Computed values

| Compound | Symmetry | System | Functional | Remark | Result |
|---|---|---|---|---|---|
| rutile tin dioxide | P42/mnm | nitrogen-on-oxygen substitution adjacent to an oxygen-site vacancy (N_O–V_O), charge +1, atom: O with 3 Sn at 2.04 to 2.10 Å, 2.8 Å from the defect | HSE06 ΔSCF on r2SCAN geometries | such values missed their lab check | core-level O 1s binding-energy shift (relative to the perfect crystal) 0.63 eV |
| InGaZnO4 (IGZO) | P2/m | Ga and Zn ordered in rows, atom: O with 2 Ga at 1.88 to 2.15 Å and 2 Zn at 1.97 to 1.98 Å | r2SCAN ΔSCF | such values missed their lab check | core-level O 1s binding-energy shift (relative to the mean over O's sites in the perfect crystal) 0.07 eV |
| ZrO2 on Al2O3 (both amorphous) | - | O atom (bonded to 1 Al at 1.84 Å and 3 Zr at 2.06 to 2.65 Å; 2.4 Å from the defect's centre; 0.6 Å into the amorphous ZrO2 from the interface) at an O vacancy (charge 0; 1.7 Å into the amorphous ZrO2 from the interface) in a stack | r2SCAN ΔSCF on HSE06 geometries | atoms' shifts narrowly missed their lab check; one small model of the interface | core-level O 1s binding-energy shift (relative to the mean line inside the amorphous ZrO2 without the defect) 0.47 eV |
| indium gallium oxide (amorphous, 1 In per 1 Ga) | - | O atom (of a hydroxyl; neighbours Ga at 1.94 Å (which has 5 O), In at 2.18 Å (6 O), In at 2.54 Å (6 O); H at 1.022 Å; 1.02 Å from the defect) at interstitial H (charge +1; as a hydroxyl; nearest metals Ga at 2.4 Å, Ga at 2.5 Å, In at 2.5 Å, In at 2.6 Å and Ga at 3.1 Å) | LAK ΔSCF on r2SCAN geometries | a learned potential made the glass; without the cell's charged background, about 0.2 eV higher per unit of positive charge | core-level O 1s binding-energy shift (relative to its element's mean in the defect-free film) 1.27 eV |
| monoclinic HfO2 | P21/c | interstitial Ag, charge +3, atom: O with 1 Ag at 1.97 Å and 3 Hf at 2.16 to 2.25 Å, 2.0 Å from the defect | PBEsol ΔSCF on r2SCAN geometries | such values missed their lab check | core-level O 1s binding-energy shift (relative to the same site in the perfect crystal) 1.45 eV; core-level O 1s binding-energy shift (relative to the mean over O's sites in the perfect crystal) 1.21 eV |
| In-Ga-Zn oxide (amorphous, 1:2:1 metal atomic ratio) | - | O atom (neighbours Ga at 1.83 Å (which has 4 O), In at 2.10 Å (6 O), In at 2.14 Å (5 O)), pristine, quenched model 4 | HSE06 ΔSCF on r2SCAN geometries | not checked against measurements; a learned potential made the glass | core-level O 1s binding-energy shift (relative to its element's mean in the defect-free film) -0.02 eV |
| In-Ga-Zn oxide (amorphous, 2:1:1 metal atomic ratio) | - | O atom (of a hydroxyl; neighbours Zn at 2.03 Å (which has 4 O), In at 2.21 Å (5 O), In at 2.38 Å (7 O); H at 0.969 Å; 0.97 Å from the defect) at an O vacancy holding two H (charge +2; as one H on metal and a hydroxyl; the missing O was bonded to 3 In and 1 Zn; nearest metals Zn at 1.8 Å, In at 2.1 Å, In at 2.4 Å, In at 2.4 Å and Ga at 3.8 Å) | HSE06 ΔSCF on r2SCAN geometries | a learned potential made the glass; without the cell's charged background, about 0.2 eV higher per unit of positive charge | core-level O 1s binding-energy shift (relative to its element's mean in the defect-free film) 1.84 eV |
| HfO2 on InGa3Zn2O8 (both amorphous) | - | O atom (bonded to 2 Ga at 1.86 to 1.87 Å and 1 Zn at 2.00 Å; 3.6 Å into the amorphous InGa3Zn2O8 from the interface) in a stack | r2SCAN ΔSCF on HSE06 geometries | atoms' shifts narrowly missed their lab check; one small model of the interface | core-level O 1s binding-energy shift (relative to the mean line inside the amorphous InGa3Zn2O8) 0.27 eV |
| amorphous In-Zn oxide (In:Zn = 1:3) | - | hydroxyl's O at interstitial H (charge +1) | r2SCAN ΔSCF | a learned potential made the glass; without the cell's charged background, about 0.2 eV higher per unit of positive charge; some sites include a lasting rearrangement of the glass | core-level O 1s binding-energy shift (relative to its element's mean in the defect-free film, mean over 15 sites) 1.42 eV; core-level O 1s binding-energy shift (relative to its element's mean in the defect-free film, lowest of 15 sites) 0.79 eV; core-level O 1s binding-energy shift (relative to its element's mean in the defect-free film, highest of 15 sites) 2.08 eV; core-level O 1s binding-energy shift (relative to its element's mean in the defect-free film, mean over the 3 sites where it's bonded to 1 In and 2 Zn) 1.58 eV; core-level O 1s binding-energy shift (relative to its element's mean in the defect-free film, mean over the 9 sites where it's bonded to 3 Zn) 1.51 eV |
| rutile germania | - | nitrogen-on-oxygen substitution adjacent to an oxygen-site vacancy (N_O–V_O), charge -1, atom: O with 3 Ge at 1.83 to 1.91 Å, 2.5 Å from the defect | PBEsol ΔSCF on r2SCAN geometries | such values missed their lab check | core-level O 1s binding-energy shift (relative to the perfect crystal) -0.83 eV |
| Si2N2O | Cmc21 | interstitial H, charge +1, atom: O with 2 Si at 1.61 to 1.66 Å, 3.6 Å from the defect | PBEsol ΔSCF on r2SCAN geometries | such values missed their lab check | core-level O 1s binding-energy shift (relative to the perfect crystal) 1.01 eV |
| non-crystalline SiO2 carrying 4.1 fluorine atoms per nm² of surface | - | O atom (in C4H12HfO4; bonded to C and Hf, and to Si of the surface) of reacted Hf(OMe)4 (split into C3H9HfO3 (on O) and CH3O (on Si)), adsorbate coverage of 0.69 per nm² | PBEsol ΔSCF on r2SCAN+rVV10 geometries | not checked against measurements; one small patch, and a learned potential made the glass; the surface is metastable, as it has a lower form; other products may be lower | core-level O 1s binding-energy shift (relative to O bonded to C and Hf in gaseous Hf(OMe)4) 1.86 eV |
| clean Si-Co-Si trilayer-terminated CoSi2(111) | - | O atom (bonded to 2 Si of the surface) of reacted N2O (split into N2 (on Co) and O (on Si)), adsorbate coverage of 0.91 per nm² | RPBE ΔSCF on r2SCAN+rVV10 geometries | not checked against measurements; other products may be lower | core-level O 1s binding-energy shift (relative to O bonded to N in gaseous N2O, after adding the adsorbate-free surface's work function) -6.29 eV |
| In-Ga-Zn oxide (amorphous, 3:1:1 metal atomic ratio) | - | O atom (neighbours Ga at 1.94 Å (which has 4 O), In at 2.07 Å (5 O), In at 2.24 Å (5 O), In at 2.39 Å (6 O); 2.27 Å from the defect) at an O vacancy holding one H (charge +1; as H on metal; the missing O was bonded to 2 In and 1 Ga; nearest metals Ga at 1.6 Å, In at 2.2 Å, In at 2.6 Å, In at 3.2 Å and In at 3.6 Å) | HSE06 ΔSCF on r2SCAN geometries | not checked against measurements; a learned potential made the glass; without the cell's charged background, about 0.2 eV higher per unit of positive charge | core-level O 1s binding-energy shift (relative to its element's mean in the defect-free film) 0.87 eV |
| In-Ga-Zn oxide (amorphous, 1:3:2 metal atomic ratio) | - | O atom (neighbours Ga at 1.82 Å (which has 4 O), Ga at 1.83 Å (4 O), Zn at 1.97 Å (4 O)), pristine, quenched model 5 | r2SCAN ΔSCF | not checked against measurements; a learned potential made the glass | core-level O 1s binding-energy shift (relative to its element's mean in the defect-free film) 0.34 eV |
| In-Ga-Zn oxide (amorphous, 2:1:2 metal atomic ratio) | - | O atom (neighbours Ga at 1.85 Å (which has 4 O), Zn at 1.93 Å (4 O), Zn at 2.05 Å (4 O), Zn at 2.12 Å (4 O); 3.62 Å from the defect) at an O vacancy holding one H (charge +1; as H on metal; the missing O was bonded to 1 In, 1 Ga and 1 Zn; nearest metals Ga at 1.6 Å, Zn at 2.0 Å, In at 2.4 Å, Zn at 3.5 Å and Zn at 3.7 Å) | LAK ΔSCF on r2SCAN geometries | not checked against measurements; a learned potential made the glass; without the cell's charged background, about 0.2 eV higher per unit of positive charge | core-level O 1s binding-energy shift (relative to its element's mean in the defect-free film) 0.87 eV |